Simulation summary

1. TiO₂ (rutile), (100) film strained 25% of the way to the lattice of SnO2, space group Pnn2: DFT-PBEsol (remark: not checked against measurements) strain energy relative to the unstrained cell 20.7 meV per formula unit, mean of the two in-plane principal stresses (tension taken as positive) 5.0 GPa, strain applied to the film plane via the basal-plane lattice parameter (tension positive) 0.96 %, in-plane film strain due to the mismatch in c (positive if tensile) 2.32 %
2. anatase modification of TiO₂, biaxially strained (101) film, ε = -3%, space group C2/m: DFT (LDA) (remark: not checked against measurements) strain energy relative to the unstrained cell 53.7 meV per formula unit, mean of the two in-plane principal stresses (tension taken as positive) -8.2 GPa
3. rutile cell of 8 TiO₂ formula units in which zirconium replaces 1 of the titanium atoms, (101) layer lattice-matched to MoO₂ by in-plane strain, P1 symmetry: DFT (LDA) (remark: not checked against measurements; for one orientation of the dopants) strain energy relative to the unstrained cell 66.5 meV per formula unit, mean of the two in-plane principal stresses (tension taken as positive) 9.2 GPa, strain applied to the film plane via the basal-plane lattice parameter (tension positive) 4.90 %, in-plane film strain due to the mismatch in c (positive if tensile) -6.83 %
4. perovskite-phase SrTiO₃, (110) film clamped to the lattice of SrVO3, space group Imma: DFT (LDA) (remark: not checked against measurements) strain energy relative to the unstrained cell 48.9 meV per formula unit, mean of the two in-plane principal stresses (tension taken as positive) -7.4 GPa, epitaxial strain (biaxial, positive if tensile) -2.01 %
5. rutile-structured TiO₂ with Al-for-Ti and F-for-O substitutions (1 and 1, respectively, per 8-f.u. supercell), (110) epilayer, -2% biaxial strain, most stable atomic arrangement identified, sp. gr. Cm: DFT-PBEsol (remark: not checked against measurements) strain energy relative to the unstrained cell 44.1 meV per formula unit, mean of the two in-plane principal stresses (tension taken as positive) -11.6 GPa
6. perovskite-phase LaScO₃, biaxially strained (001) film, ε = -3%, space group P21/m: DFT-PBEsol (remark: not checked against measurements) strain energy relative to the unstrained cell 110.1 meV per formula unit, mean of the two in-plane principal stresses (tension taken as positive) -9.4 GPa
7. Hf-doped anatase TiO₂ (1 Hf replacing Ti per 8 f.u.), biaxially strained (001) film, ε = 0%, space group P-42m: DFT (LDA) (remark: not checked against measurements) strain energy relative to the unstrained cell 0.0 meV per formula unit, mean of the two in-plane principal stresses (tension taken as positive) 0.0 GPa
8. perovskite-phase BaZrO₃, biaxially strained (001) film, ε = -2%, space group I4/mcm: DFT-PBEsol (remark: not checked against measurements) strain energy relative to the unstrained cell 47.7 meV per formula unit, mean of the two in-plane principal stresses (tension taken as positive) -5.8 GPa
9. anatase TiO2 with 1 Zr for Ti in 8 formula units, (001) film at +2% biaxial strain, space group P2: DFT-PBEsol (remark: not checked against measurements) strain energy relative to the unstrained cell 22.4 meV per formula unit, mean of the two in-plane principal stresses (tension taken as positive) 4.9 GPa
10. perovskite-phase CaZrO₃, (110) epilayer, -2% equibiaxial strain, Pnma: DFT (LDA) (remark: not checked against measurements) strain energy relative to the unstrained cell 20.1 meV per formula unit, mean of the two in-plane principal stresses (tension taken as positive) -3.6 GPa
11. TiO₂ (rutile), (100) epilayer at 25% of the pseudomorphic strain on IrO₂, SG P42/mnm: DFT (LDA) (remark: not checked against measurements) strain energy relative to the unstrained cell 13.2 meV per formula unit, mean of the two in-plane principal stresses (tension taken as positive) 3.7 GPa, strain applied to the film plane via the basal-plane lattice parameter (tension positive) -0.61 %, in-plane film strain due to the mismatch in c (positive if tensile) 1.89 %
12. perovskite-phase BaTiO₃, (110) film clamped to the lattice of SrRuO3, space group Amm2: DFT-PBEsol (remark: not checked against measurements) strain energy relative to the unstrained cell 57.9 meV per formula unit, mean of the two in-plane principal stresses (tension taken as positive) -7.4 GPa, epitaxial strain (biaxial, positive if tensile) -2.26 %
13. Al-doped rutile TiO₂ with 2 Al replacing Ti and 1 O vacancy per 16 formula units, most stable candidate in the search, -1% biaxially strained (101) layer with P1 symmetry: DFT (LDA) (remark: not checked against measurements; the rutile cell can't hold a distortion that may lower it; for one orientation of the dopants) strain energy relative to the unstrained cell 6.6 meV per formula unit, mean of the two in-plane principal stresses (tension taken as positive) -3.6 GPa
14. Ga-doped rutile TiO₂ with 2 Ga replacing Ti and 1 O vacancy per 8 formula units, lowest-energy configuration found, (110) film coherently strained to IrO₂, space group P1: DFT-PBEsol (remark: not checked against measurements; for one orientation of the dopants) strain energy relative to the unstrained cell 98.8 meV per formula unit, mean of the two in-plane principal stresses (tension taken as positive) 5.4 GPa, strain applied to the film plane via the basal-plane lattice parameter (tension positive) -2.65 %, in-plane film strain due to the mismatch in c (positive if tensile) 6.28 %
15. perovskite SrTiO₃:Hf (1 Hf_Ti per 4 f.u.), (001) layer lattice-matched to SrMoO₃ by in-plane strain, P1 symmetry: DFT-PBEsol (remark: not checked against measurements; for one orientation of the dopants) strain energy relative to the unstrained cell 3.7 meV per formula unit, mean of the two in-plane principal stresses (tension taken as positive) 1.4 GPa, epitaxial strain (biaxial, positive if tensile) 0.24 %
16. Sr₂TiO₄ (Ruddlesden-Popper), biaxially strained (001) film, ε = -0.5%, space group I4/mmm: r2SCAN+rVV10 (remark: not checked against measurements) strain energy relative to the unstrained cell 4.2 meV per formula unit, mean of the two in-plane principal stresses (tension taken as positive) -1.5 GPa
17. Ba₂TiO₄ (Ruddlesden-Popper), (001) film at 0% biaxial strain, space group Fmm2: r2SCAN+rVV10 (remark: not checked against measurements) strain energy relative to the unstrained cell 0.0 meV per formula unit, mean of the two in-plane principal stresses (tension taken as positive) 0.0 GPa
18. perovskite KNbO3, (001) film at +1% biaxial strain, space group Amm2: DFT-PBEsol (remark: not checked against measurements) strain energy relative to the unstrained cell 2.8 meV per formula unit, mean of the two in-plane principal stresses (tension taken as positive) 1.0 GPa
19. rutile TiO2 with 2 Sc for Ti and 1 O vacancy in 8 formula units, lowest arrangement found, (110) film at 0% biaxial strain, space group Imm2: DFT (LDA) (remark: not checked against measurements; for one orientation of the dopants) strain energy relative to the unstrained cell 0.0 meV per formula unit, mean of the two in-plane principal stresses (tension taken as positive) 0.0 GPa
20. perovskite SrTiO₃:Zr (1 Zr_Ti per 4 f.u.), (111) film, -2% epitaxial strain, P1 structure: DFT (LDA) (remark: not checked against measurements; for one orientation of the dopants) strain energy relative to the unstrained cell 48.4 meV per formula unit, mean of the two in-plane principal stresses (tension taken as positive) -6.7 GPa
21. perovskite SrTiO₃:Ca (4 Ca_Sr per 8 f.u.), one quasi-random cell, (001) film clamped to the lattice of SrRuO3, space group Pm: DFT (LDA) (remark: not checked against measurements; the perovskite cell's tilts and polarity may come from its cation order; for one orientation of the dopants) strain energy relative to the unstrained cell 9.4 meV per formula unit
22. Al-doped rutile TiO₂ with 2 Al replacing Ti and 1 O vacancy per 8 formula units, most stable candidate in the search, +1% biaxially strained (100) layer with P1 symmetry: r2SCAN+rVV10 (remark: not checked against measurements) strain energy relative to the unstrained cell 5.8 meV per formula unit, mean of the two in-plane principal stresses (tension taken as positive) 3.0 GPa
23. rutile TiO2 with 1 Si for Ti in 8 formula units, (110) film clamped to the lattice of RuO2, space group P1: r2SCAN+rVV10 (remark: not checked against measurements; for one orientation of the dopants) strain energy relative to the unstrained cell 131.1 meV per formula unit, mean of the two in-plane principal stresses (tension taken as positive) 11.3 GPa, strain applied to the film plane via the basal-plane lattice parameter (tension positive) -1.61 %, in-plane film strain due to the mismatch in c (positive if tensile) 6.33 %
24. Ca₂ZrO₄ (Ruddlesden-Popper), (001) film under 0% biaxial strain, Pbca: DFT (LDA) (remark: not checked against measurements) strain energy relative to the unstrained cell 13.1 meV per formula unit, mean of the two in-plane principal stresses (tension taken as positive) 0.0 GPa